Simulation summary

In the lab, Sc2S3 (Fddd) shows a band gap of 2.8 eV. DD-RSH-CAM gives scandium(III) sulfide (Sc2S3) (space group R-3) a computed E_g of 3.37 eV.
r2SCAN gives Ba3NiO5 (space group I4/mcm) a magnetic moment of 0.44 μB/atom.
r2SCAN predicts that Pd5AgAs (space group P4/mmm) has a cell volume per atom of 15.9 Å^3/atom.
Experiment gives CuGaTe2 (I-42d) a formation enthalpy of -168.2 kJ/mol. HSE06 predicts that chalcopyrite copper gallium telluride has a formation energy from the elements of -0.43 eV atom⁻¹.
r2SCAN gives the (110) LaCuGe2 surface (space group Cmcm) a vacuum work function of 2.89 eV.
r2SCAN gives the (130) surface of CaBi2 (space group Cmcm) a surface energy σ of 0.41 J m-2.
r2SCAN predicts that ThCu2In (space group Fm-3m) has a resistivity ρ at 300 K of 23.8 micro-ohm cm.
Boltzmann equation in r2SCAN gives Mg2InPN4 (space group Pmn21) an off-diagonal share of the lattice thermal conductivity at 300 K from r2SCAN Boltzmann transport of 0.60 %, a lattice thermal conductivity anisotropy ratio κ_max/κ_min at 300 K (BTE, r2SCAN) of 1.32, a r2SCAN BTE phonon thermal conductivity κ_ph in the direction of poorest heat conduction at 300 K of 25.17 W m-1 K-1, an average phonon linewidth-to-frequency ratio at 300 K from the Boltzmann transport equation with r2SCAN of 0.57 %, a lattice thermal conductivity (κ_xx + κ_yy + κ_zz)/3 at 300 K (r2SCAN, BTE) of 30.15 W m-1 K-1 and a r2SCAN orientationally averaged lattice thermal conductivity κ_lat for 20 nm grains at 300 K of 4.99 W m-1 K-1.
r2SCAN+rVV10 gives the (20-1) Tb2OCl3 surface (space group C2/m) (remark: 4f levels left out) an ionization energy of 3.94 eV.
Ziman's formula (on r2SCAN's electron-phonon coupling, with PBEsol's spin-orbit correction) predicts that Ta6W5Ru (space group Immm) has a temperature coefficient of the phonon-limited resistivity at 300 K (r2SCAN, with any spin-orbit correction) of 0.364 % per K.
full matrix elements in PBEsol, on HSE06's bands gives MgGa2SnN4 (space group I-42m) a full-matrix-element hole mobility of 57 cm²/Vs.
r2SCAN+rVV10 predicts that the (213) InSn2I5 surface (space group I4/mcm) (remark: perhaps lowered by a distortion) has a surface energy σ of 0.22 J m-2.
phonons alone in r2SCAN, at 300 K predicts that Sc2AsS (space group R-3m) has an electron mean free path λ at 300 K (r2SCAN, with any SOC correction) of 8.0 nm and a phonon contribution to the electrical resistivity at 300 K of 18.33 micro-ohm cm.
AMSET (on r2SCAN's bands) gives YSc3S6 (space group P21/m) an electron mobility in the photodiode of 32.1 cm²/Vs and a photodiode hole mobility μ_h of 47.7 cm²/Vs.
r2SCANh predicts that YScN2 (space group R-3m) has a static ε_r of 56.1.
HSE06, on the structure from r2SCAN, of the electrons alone, at long wavelengths predicts that Ca3GaN3 (space group P63/m) has a HSE06 birefringence of 0.276 and a n (HSE06) of 2.301.
r2SCAN gives Zr3MnOs2 (space group P4/mmm) a formation energy from the elements of -0.41 eV atom⁻¹.
PBE0 predicts that PbZrO4 (space group P2/c) (remark: without LO-TO splitting) has a highest optical phonon frequency at Γ of 717 cm^-1.
perturbation theory (r2SCAN) predicts that KLiO (space group Cmce) (temperature: 300, bands: hse06, carriers: electrons, doping: 19) has an optical dielectric constant (AMSET input) of 2.8.
r2SCAN predicts that the (10-11) Ti6Al2C surface (space group P-3m1) has a vacuum work function of 3.83 eV.
r2SCAN gives Ti2MoCu (space group P4/mmm) a shear modulus μ of 39 GPa and an elastic modulus of 107 GPa.
TASK gives Mg3CdS4 (space group P-43m) a computed difference between the minimum direct gap and the fundamental gap with the TASK functional of 0.00 eV.
HSE06 predicts that double perovskite Cs2NaMoCl6 (space group Fm-3m) has a cell volume per atom of 29.2 Å^3/atom.
r2SCAN gives the (111) Ba2Ga3Sn surface (space group Fmmm) a surface energy σ of 0.64 J m-2.
r2SCAN+rVV10 predicts that zinc indium telluride (ZnIn2Te4) (space group P2/m) has a magnetic moment of 0.00 μB/atom.
HSE06 predicts that schafarzikite-type MgSb2O4 has a computed minimum direct band gap of 3.42 eV and a bandgap calculated with spin–orbit coupling (SOC) of 3.40 eV.
In the lab, Sr3Al2O6 (Pa-3) shows a formation enthalpy of -3544.7 kJ/mol, or -3.3398 eV/atom (298 K). r2SCAN gives tristrontium aluminate (Sr3Al2O6) (space group Cm) a formation energy from the elements of -3.13 eV atom⁻¹.
r2SCAN predicts that the (010) SrAgIn4 surface (space group Cmcm) has a surface energy σ of 0.61 J m-2.
r2SCAN predicts that Sc2MgN (space group Cmcm) has a formation energy from the elements of -1.06 eV atom⁻¹.
Eliashberg theory (on r2SCAN's linear response, with PBEsol's spin-orbit correction) predicts that ScHfRh2 (space group I4/mmm) (spin-orbit: if heavy) has a r2SCAN-based isotropic Migdal–Eliashberg critical temperature corrected for spin-orbit interaction where applicable of 0.9 K, an anisotropic Eliashberg T_c (r2SCAN, with any spin-orbit correction) of 1.8 K, a dimensionless e-ph coupling constant of 0.50, an ω_ln of 12.5 meV, a γ (r2SCAN, with SOC correction if any) of 10.28 mJ/(mol K²) and a clean-limit λ_L (r2SCAN, SOC-corrected where applicable) of 44 nm.
Meep, on r2SCAN gives Ruddlesden-Popper Sr2FeO4 a wire-grid extinction ratio (ER) at λ = 365 nm of 9.4 dB and a WGP transmittance at 365 nm of 58 %.
r2SCAN gives ZrRhP (space group Pnma) a magnetic moment of 0.00 μB/atom.